Calculated properties

Q: What does r2SCAN+DMFT at 600 K with a fixed double counting, paramagnetic give for CoNi2 [R-3m] (double counting: fixed, kelvin: 600)?
A: The charge gap of the paramagnetic DMFT solution is 0.0 eV.

Q: What does r2SCAN+DMFT at 600 K with a fixed double counting, paramagnetic give for trigonal MnSiTe3 [P-31m] (double counting: fixed, kelvin: 600)?
A: The charge gap of the paramagnetic DMFT solution is 0.0 eV, the largest persistent on-site moment along one axis in the paramagnetic DMFT solution is 4.00 μB and the highest DMFT-calculated instantaneous local moment along the quantization axis is 4.11 μB.

Q: What does r2SCAN+DMFT at 600 K, paramagnetic give for tetragonal Sr2LaV2O7 [I4/mmm] (double counting: following, kelvin: 600)?
A: The charge gap of the paramagnetic DMFT solution is 0.0 eV.

Q: What does PBEsol+DMFT at 1200 K, paramagnetic give for tetragonal PbVO3 (double counting: following, kelvin: 1200)?
A: The charge gap of the paramagnetic DMFT solution is 0.4 eV, the largest persistent on-site moment along one axis in the paramagnetic DMFT solution is 1.00 μB and the highest DMFT-calculated instantaneous local moment along the quantization axis is 1.58 μB.